Calculated properties

Compound & Symmetry & Case & Functional & Remark & Result \\
\hline
amorphous In-Ga-Zn oxide (In:Ga:Zn = 1:1:4) & - & O atom (of a hydroxyl; neighbours Zn at 2.03 Å (which has 4 O), Zn at 2.12 Å (5 O), In at 2.14 Å (5 O); H at 0.995 Å; 1.0 Å from the defect) at interstitial H (charge +1; as a hydroxyl; nearest metals Zn at 2.4 Å, Zn at 2.4 Å, Zn at 2.4 Å, Zn at 2.6 Å and In at 2.7 Å), 1 eV broadening, energy scale calibrated to ZnO's measured peak & r²SCAN with half a core hole & not checked against measurements; a learned potential made the glass; includes a lasting rearrangement of the glass & σ_peak (O K-edge absorption, 1st of 2 peaks) 1.44 Mb; O K-edge absorption cross section at the 2nd of 2 peaks 0.60 Mb \\
galena (lead monosulfide) & Fm-3m & interstitial silver atom & r²SCAN+rVV10 with HSE06 band edges & a lower state may be missing; this method missed its lab check & most positive stable charge 1 e; lowest thermodynamically stable charge state 0.00 e \\
Si40O70 model of amorphous SiOₓ with x = 1.75 & - & reaction Si-O + H2 → Si-H + H-O of one molecule with one Si-O bond, for a single 1.65 Å bond selected for its low transition-state energy, attacked Si coordinated by 3 O and 1 Si, leaving O by 2 Si, Si–O–Si angle 135° & r²SCAN on r²SCAN+rVV10 geometries & not checked against measurements; the glass is a bond-switching model & insertion energy of the intact molecule from the gas phase to a site beside the bond in the empty glass -0.03 eV \\
carbon & Fd-3m & pair made of a substitutional tin impurity and a substitutional oxygen impurity, charge +1, spin 1/2, about Cs symmetry, nucleus: C with 4 C at 1.53 to 1.55 Å, 2.32 Å from the atom with the most spin, mean of 2 alike & PBEsol on HSE06 geometries & - & ¹³C isotropic hyperfine parameter a_iso 33.9 MHz; b(¹³C) (where A∥ = a + 2b) 5.32 MHz; site spin magnetisation (Voronoi-cell integration) 0.043 electrons \\
SiH3CH3 adsorbed on (112)-oriented, Si-terminated tetragonal MoSi2 after prior adsorption of 5.6 I atoms/nm² & - & simulation cell of 1.24 nm² in the surface plane & rev-vdW-DF2 & the surface itself rearranges; the search may have missed a lower arrangement of the layer & intramolecular C–H bond length of the adsorbed species 1.10 Å; intramolecular C–Si bond length of the adsorbed species 1.88 Å; r_max(Si–H), adsorbate-internal bonds 1.50 Å \\
α-quartz silicon(IV) oxide & - & pair made of an interstitial hydrogen atom and substitutional sulfur on the oxygen site, charge 0, spin 1/2, about C1 symmetry, nucleus: S with 2 Si at 2.08 to 2.09 Å and 1 H at 2.21 Å, part of the defect, 2.21 Å from the atom with the most spin & DD-PBE0 on HSE06 geometries & this charge is never the stable one; the sign means little, as η is near 1 & e²Qq/h of ³³S -17.2 MHz \\
NiAl & Pm-3m & under a constant hydrostatic tension of 2 GPa, in shear on (110) along [001], other stresses relaxed, stress and strain counted from the hydrostatic state & r2SCAN meta-GGA & past the first instability in r2SCAN & Ni-Al bond length (most elongated bond of this type) under a shear strain of 21% 2.818 Å; Ni-Al bond length (most elongated bond of this type) under a shear strain of 24.5% 2.882 Å; Ni-Al bond length (most elongated bond of this type) under a shear strain of 28% 2.948 Å; Ni-Al bond length (most elongated bond of this type) under a shear strain of 31.5% 3.013 Å \\
wurtzite AlN co-doped with Be (8.33% of cation sites) and Sn (8.33% of cation sites) & - & zero stress, single Al40Be4Sn4N48 SQS, homogeneous polarization switching via the nonpolar h-BN-like phase & DFT (PBEsol) & not checked against measurements & ferroelectric switching barrier 224.9 meV per formula unit; total energy change on polarization reversal with the dopant configuration frozen 1.4 meV per formula unit; c-axis spontaneous polarization, half the polarization change on switching 132.5 μC/cm² \\